First-principles data

[DFT-HSE06] cubic K2TaAlO6 (No. 225), under uniaxial strain of -1.5% in the [001] direction: calculated VBM–CBM gap = 0.00 eV
[DFT-HSE06] rhombohedral CaCrH6 (No. 148): cell volume per atom = 8.6 Å³ per atom
[SOGGA] monoclinic Ga4NP2As (No. 8): enthalpy of formation = -0.28 eV per atom
[LDA (VWN)] NbPd5Si (P4/mmm): DOS within ~0.2 eV of EF = 0.849 states/eV per atom
[DFT-PBEsol] orthorhombic Co2PtNi (No. 38), -1.5% biaxial strain parallel to (100): distance from Ni to its farthest first-shell neighbor = 2.605 Å
[DFT-PBEsol] CaPbGe2O6 (Fm-3m): cell volume per atom = 10.9 Å³ per atom
[vdW-DF3-opt2] Ag7Cu (C2/m): calculated VBM–CBM gap = 0.00 eV
[N12] monoclinic HgSnZn2Te4 (No. 12): DOS within ~0.2 eV of EF = 0.246 states/eV per atom
[DFT (LDA)] cubic NbMnRuGa (No. 216), -1.5% biaxial strain parallel to (001): DOS within ~0.2 eV of EF = 0.932 states/eV per atom, mean Fermi velocity ⟨vF⟩ = 2.310 10⁵ m/s, spin polarisation of the electronic states near the Fermi level = -57.51 %, maximum spin magnetic moment on a single atom = 0.698 μ_B, magneto-crystalline anisotropy energy per atom (positive values indicate an easy axis) = 0.001 meV/atom, E_MCA/V (easy axis positive) = 0.010 MJ/m³
[DFT-r2SCAN] rhombohedral InBiSe2 (No. 160), ordered R3m structure with 40% unlike-atom pairs: length of lattice vector a = 4.189 Å, cell parameter along the c axis = 23.95 Å, ρ_calc = 6.594 g/cm^3, average distance from each atom to its closest neighbor = 2.955 Å
[PBEsol+DMFT] CoCN2 (P63/mmc): maximum dynamically screened moment of a d shell in the paramagnetic state = 0.288 μ_B, largest instantaneous d-shell moment m_inst = 1.327 μ_B, quasiparticle mass renormalization = 1.589
[optPBE-vdW] TiInF6 (R-3m): cell volume per atom = 12.9 Å³ per atom
[DFT-HSE06] rhombohedral PbGe3Te4 (No. 160), P = 3 GPa: cell volume per atom = 28.0 Å³ per atom
[HSE06+D3(BJ)] C17H10N5O8S4 (P-1) (remark: doubtful): harmonic mean of the directional hole effective masses = 2.699 m0
[MACE-MPA-0 (machine-learned potential)] CdSiP2 (I-42d), -0.75% biaxial strain in the (001) plane: cell volume per atom = 21.9 Å³ per atom
[TM] tetragonal Ti2Co3Al (No. 123): enthalpy of formation = -0.50 eV per atom